DFT results

indium zinc oxide (amorphous, 1 In per 3 Zn), O atom (bonded to 1 In and 3 Zn; to 4 Zn without the defect; 3.24 Å from the defect) at interstitial H (charge -1; as a hydroxyl; nearest metals Zn at 2.2 Å, Zn at 2.4 Å, Zn at 2.5 Å, Zn at 2.5 Å and Zn at 2.6 Å) by HSE06 on r2SCAN geometries (remark: such values missed their lab check; a learned potential made the glass; it may ionize in a larger cell; metals trap two of the electrons, and in HSE06 such forms are almost never as stable as charge +1; the sign means little, as η is near 1) -> quadrupole coupling C_Q of ¹⁷O -2.21 MHz
non-crystalline In–Ga–Zn oxide with [In]:[Ga]:[Zn] = 2:3:1, O atom (bonded to 1 In and 2 Ga; 3.84 Å from the defect) at an O vacancy (charge +2; the missing O was bonded to 1 In and 2 Ga; nearest metals Ga at 2.2 Å, In at 2.2 Å, Ga at 2.8 Å, Zn at 3.0 Å and In at 3.1 Å) by LAK on r2SCAN geometries (remark: such values missed their lab check; a learned potential made the glass) -> quadrupole coupling C_Q of ¹⁷O 4.70 MHz
non-crystalline In–Ga–Zn oxide with [In]:[Ga]:[Zn] = 2:1:2, O atom (bonded to 1 In, 1 Ga and 1 Zn; 3.07 Å from the defect) at interstitial H (charge -1; as a hydroxyl; nearest metals Zn at 2.4 Å, In at 2.5 Å, Zn at 2.6 Å, Zn at 3.0 Å and In at 3.0 Å) by LAK on r2SCAN geometries (remark: such values missed their lab check; a learned potential made the glass; it may ionize in a larger cell; metals trap two of the electrons, and in HSE06 such forms are almost never as stable as charge +1; includes a lasting rearrangement of the glass) -> quadrupole coupling C_Q of ¹⁷O -3.42 MHz
indium gallium oxide (amorphous, 1 In per 2 Ga), O atom (bonded to 1 In and 3 Ga; 3.11 Å from the defect) at interstitial H (charge +1; as a hydroxyl; nearest metals In at 2.5 Å, In at 2.5 Å, In at 2.7 Å, Ga at 2.7 Å and Ga at 2.7 Å) by LAK on r2SCAN geometries (remark: such values missed their lab check; a learned potential made the glass) -> quadrupole coupling C_Q of ¹⁷O -2.07 MHz
indium gallium oxide (amorphous, 2 In per 1 Ga), O atom (neighbours In at 2.12 Å (which has 6 O), In at 2.15 Å (3 O), In at 2.19 Å (6 O); 3.67 Å from the defect) at an O vacancy (charge 0; the missing O was bonded to 4 In; nearest metals In at 1.8 Å, In at 2.1 Å, In at 2.3 Å, In at 2.7 Å and Ga at 3.7 Å) by HSE06 on r2SCAN geometries (remark: such values missed their lab check; a learned potential made the glass; the sign means little, as η is near 1) -> quadrupole coupling C_Q of ¹⁷O 3.45 MHz, field-gradient asymmetry η 0.92
indium zinc oxide (amorphous, 1 In per 2 Zn), O atom (bonded to 3 In and 1 Zn; 3.28 Å from the defect) at an O vacancy (charge 0; the missing O was bonded to 3 Zn; nearest metals Zn at 1.5 Å, Zn at 1.7 Å, Zn at 1.7 Å, Zn at 2.9 Å and Zn at 3.2 Å) by r²SCAN (remark: such values missed their lab check; a learned potential made the glass) -> quadrupole coupling C_Q of ¹⁷O -2.18 MHz, field-gradient asymmetry η 0.84
In₂O₃ with an amorphous structure, O atom (bonded to 4 In; 3.13 Å from the defect) at interstitial H (charge -1; as a hydroxyl; nearest metals In at 2.3 Å, In at 2.6 Å, In at 2.7 Å, In at 2.9 Å and In at 3.0 Å) by HSE06 on r2SCAN geometries (remark: such values missed their lab check; a learned potential made the glass; metals trap two of the electrons, and in HSE06 such forms are almost never as stable as charge +1; includes a lasting rearrangement of the glass) -> quadrupole coupling C_Q of ¹⁷O 3.32 MHz
indium zinc oxide (amorphous, 1 In per 1 Zn), O atom (bonded to 1 In and 3 Zn; 3.19 Å from the defect) at an O vacancy holding one H (charge +1; as H on metal; the missing O was bonded to 3 In and 1 Zn; nearest metals Zn at 1.8 Å, In at 2.2 Å, In at 2.3 Å, In at 2.8 Å and In at 2.9 Å) by r²SCAN (remark: such values missed their lab check; a learned potential made the glass) -> quadrupole coupling C_Q of ¹⁷O -1.21 MHz, field-gradient asymmetry η 0.39